{"formula": "zinc-blende InP", "sg": "F-43m", "case": "+2% biaxial strain in the (111) plane", "xc": "LDA", "remark": "doubtful: the gap is so narrow that the bands may be inverted", "me* [m₀]": 0.03, "experiment": "unstrained InP (F-43m): electron mass 0.078 m_e (Γ valley)"}
{"formula": "HfPtSi", "sg": "F-43m", "case": "-1.2% biaxial strain in the (001) plane", "xc": "PBEsol", "remark": "doubtful", "me* [m₀]": 1.07}
{"formula": "matlockite (PbFCl)", "sg": "P4/nmm", "xc": "PBEsol", "me* [m₀]": 0.42}
{"formula": "Al3P2N", "sg": "Cmc21", "xc": "PBEsol+D3(BJ)", "remark": "doubtful", "me* [m₀]": 0.35}
{"formula": "CaMg2Sb2", "sg": "P-3m1", "case": "-1.5% biaxial strain in the (0001) plane, other dimensions held", "xc": "mBJ", "me* [m₀]": 0.35}
{"formula": "CdInAlO4", "sg": "R3m", "xc": "PBEsol", "me* [m₀]": 0.22}
{"formula": "TiSiC2", "sg": "P-4m2", "case": "on the lattice of GeSiC2", "xc": "PBEsol", "me* [m₀]": 0.51}
{"formula": "TlCl", "sg": "Fm-3m", "xc": "PBEsol", "me* [m₀]": 0.32, "experiment": "TlCl (CsCl structure, Pm-3m): electron mass 0.56 m_e (polaron mass, R point)"}